DFT results

At the DFT (PBEsol) level, Zn substituting for Si in Hf2IrSi2 [C2/m] (1 in 12) shows a density of states N(E) averaged over approximately EF ± 0.4 eV of 0.347 states/eV per atom.
At the GLLB-SC level, a sheet of trigonal S3 Sc2 [P-3m1] (1-layer slab) (remark: doubtful) shows a hole effective mass mh* harmonically averaged over directions of 0.422 m_0.
According to DFT (PBEsol), strontium-site tungsten in monoclinic Ca2 Pt1 Sr1 Y1 [P2/m] (1 out of 6) has an average nearest-neighbor distance at the 12-coordinate dopant site of 3.529 Å and a relative change in volume per atom of -7.231 %.
According to HSE06 hybrid DFT, monoclinic Au6 Cu5 In1 [P2/m] (remark: doubtful: it includes the strain energy of another functional's geometry) has an E_f of -0.10 eV per atom.